Computed values

Formula  Symmetry  System  Functional  Remark  Result
SrRh4Si3  P4/mmm  -  LDA  -  DOS within ~0.4 eV of E$_F$ 0.370 states/eV per atom
Sr$_6$Cd$_4$GeP$_7$  #12  dopants on nearby sites  r2SCAN  doubtful  pairwise interaction energy ΔE$_{int}$ (positive = repulsive) -0.074 eV
TaNb3P4  Cm  W substituting for Ta (site 2 of 2), 1 in 4  PET-MAD-S 1.6 (machine-learned potential)  -  ΔE$_{sub}$ 1.3 eV
rubidium sodium tantalum selenide RbNa$_2$TaSe$_4$  #121  Br$_{\mathrm{Se}}$, 1-in-16 replacement  PBEsol  -  mean shortest interatomic distance from the doping site 2.541 Å
molybdenum boride Mo$_5$B$_3$  #69  C$_{\mathrm{B}}$ (10-fold site), 1-in-12 replacement  PBEsol  -  DOS within ~0.4 eV of E$_F$ 0.528 states/eV per atom
Mn$_6$ZnGeN$_2$  #123  N$_{\mathrm{Zn}}^{0}$, 40 atoms per supercell, pure elements as reference  SevenNet-0 (machine-learned potential)  -  defect formation energy 0.7 eV
CoPt$_2$Pd intermetallic  #166  (11-20) surface plane, film thickness 4.1 Å  HSE06  -  workfunction 4.6 eV
Au2Al  Pnma  (100) surface, 6.8 Å film  SOGGA  doubtful: it includes the strain energy of another functional's geometry  surface energy 1.5 J m⁻²
mercury zinc sulfide HgZn$_5$S$_6$  #156  V$_{\mathrm{Zn}}^{0}$ (site 1 of 5), calculated in a cell of 36 atoms  r2SCAN  -  average outward relaxation of the first-neighbor shell around the defect -0.012 Å; maximum change in position of a host atom 0.092 Å
LaNbPO(100) surface  #129  film thickness 10.0 Å  PBEsol+DMFT  -  maximum dynamically screened moment of a d shell in the paramagnetic state 0.375 μB; maximum short-time (τ = 0) d-shell moment 1.757 μB; mass enhancement m*/m 1.175
barium lanthanum titanium oxide BaLaTi$_2$O$_5$  #123  K$_{\mathrm{Ba}}$, 1-in-4 replacement  r2SCAN  -  DOS within ~0.4 eV of E$_F$ 0.355 states/eV per atom
YSc$_2$Ir$_3$ intermetallic  #123  (110) surface plane, film thickness 6.8 Å  PBEsol  -  workfunction 4.2 eV
lithium niobium oxide Li$_3$NbO$_4$  #13  Zn$_{\mathrm{Li}}$ (site 2 of 3), 1-in-12 replacement  HSE06  -  computed maximum gap around the Fermi energy 3.079 eV; computed energy separation between the highest filled and lowest empty states 1.363 eV; net spin magnetic moment per cell 1 μB; largest local spin magnetic moment μ$_{spin}$ 0.535 μB
Rb2PdO2  Immm  -  SevenNet-0 (machine-learned potential)  -  lowest zone-centre optic mode frequency (negative when imaginary) 58.36 cm-1
Ba$_5$Mg intermetallic  #123  -  r2SCAN  -  DOS within ~0.2 eV of E$_F$ 1.591 states/eV per atom
Mg$_3$Pd$_4$Al$_2$ intermetallic  #164  (11-20) surface plane, film thickness 8.7 Å  SevenNet-0 (machine-learned potential)  -  surface energy 1.0 J m⁻²